Calculated properties

| Formula | Symmetry | Method | Result |
|---|---|---|---|
| Sr2RhZn | R3m | r2SCAN+rVV10 | elastic stiffness constant C11 68.2 GPa; elastic stiffness constant C12 35.5 GPa; elastic stiffness constant C13 10.8 GPa; elastic stiffness constant C33 31.3 GPa; elastic stiffness constant C44 5.3 GPa; elastic stiffness constant C14 1.9 GPa |
| monoclinic Ag4 Ca3 Mg7 | C2/m | DFT-r2SCAN | elastic stiffness constant C11 63.7 GPa; elastic stiffness constant C12 38.8 GPa; elastic stiffness constant C13 22.6 GPa; elastic stiffness constant C22 52.4 GPa; elastic stiffness constant C23 44.5 GPa; elastic stiffness constant C33 59.9 GPa |
| rhombohedral Fe7 Ga2 Sc3 | R-3m | DFT-r2SCAN | elastic stiffness constant C11 218 GPa; elastic stiffness constant C12 61.0 GPa; elastic stiffness constant C13 54.4 GPa; elastic stiffness constant C33 237 GPa; elastic stiffness constant C44 69.0 GPa; elastic stiffness constant C14 7.1 GPa |
| monoclinic Ge1 Li1 O5 Ta1 | P2_1/c | DFT-r2SCAN | elastic stiffness constant C44 52.8 GPa; elastic stiffness constant C55 96.5 GPa; elastic stiffness constant C66 49.8 GPa; elastic stiffness constant C15 55.1 GPa; elastic stiffness constant C25 -8.1 GPa; elastic stiffness constant C35 -17.4 GPa |
| monoclinic Nb2 Se4 V1 | C2/m | DFT-r2SCAN | elastic stiffness constant C11 147 GPa; elastic stiffness constant C12 40.5 GPa; elastic stiffness constant C13 41.7 GPa; elastic stiffness constant C22 177 GPa; elastic stiffness constant C23 51.9 GPa; elastic stiffness constant C33 182 GPa |
| Ba2Mn2S5 | C2/m | DFT-r2SCAN | elastic stiffness constant C46 2.9 GPa |
| Co3ZnN | Pm-3m | DFT-r2SCAN | elastic stiffness constant C11 414 GPa; elastic stiffness constant C12 120 GPa; elastic stiffness constant C44 90.1 GPa |
| CsCuRhF6 | Imma | DFT-r2SCAN | elastic stiffness constant C11 116 GPa; elastic stiffness constant C12 41.1 GPa; elastic stiffness constant C13 40.0 GPa; elastic stiffness constant C22 101 GPa; elastic stiffness constant C23 35.9 GPa; elastic stiffness constant C33 72.4 GPa |
| UH12C8O6 | P-1 | r2SCAN+rVV10 | elastic stiffness constant C44 76.3 GPa; elastic stiffness constant C55 15.9 GPa; elastic stiffness constant C66 13.1 GPa; elastic stiffness constant C14 -17.0 GPa; elastic stiffness constant C15 3.6 GPa; elastic stiffness constant C16 -2.3 GPa |
| orthorhombic barium silicide | Pnma | DFT-r2SCAN | elastic stiffness constant C44 20.9 GPa; elastic stiffness constant C55 24.1 GPa; elastic stiffness constant C66 23.4 GPa |
| CrSe3 | P21/m | r2SCAN+rVV10 | elastic stiffness constant C44 11.1 GPa; elastic stiffness constant C55 13.9 GPa; elastic stiffness constant C66 8.7 GPa; elastic stiffness constant C15 -4.8 GPa; elastic stiffness constant C25 2.3 GPa; elastic stiffness constant C35 5.4 GPa |
| tetragonal Mn2 Nb1 Ta1 | P4/mmm | DFT-r2SCAN | elastic stiffness constant C11 390 GPa; elastic stiffness constant C12 213 GPa; elastic stiffness constant C13 124 GPa; elastic stiffness constant C33 480 GPa; elastic stiffness constant C44 88.7 GPa; elastic stiffness constant C66 178 GPa |
| monoclinic Mn2 O8 Sn3 | C2/m | r2SCAN+U | elastic stiffness constant C46 -9.3 GPa |
| triclinic Al1 B2 Li3 O6 | P-1 | DFT-r2SCAN | elastic stiffness constant C24 -29.4 GPa; elastic stiffness constant C25 10.0 GPa; elastic stiffness constant C26 -12.4 GPa; elastic stiffness constant C34 -40.7 GPa; elastic stiffness constant C35 -2.3 GPa; elastic stiffness constant C36 1.3 GPa |
| SrAg2RhF8 | P2/m | DFT-r2SCAN | elastic stiffness constant C44 16.2 GPa; elastic stiffness constant C55 17.9 GPa; elastic stiffness constant C66 23.3 GPa; elastic stiffness constant C15 -7.1 GPa; elastic stiffness constant C25 -2.6 GPa; elastic stiffness constant C35 -5.7 GPa |
| RuN2 | Pnnm | DFT-r2SCAN | elastic stiffness constant C44 99.6 GPa; elastic stiffness constant C55 283 GPa; elastic stiffness constant C66 131 GPa |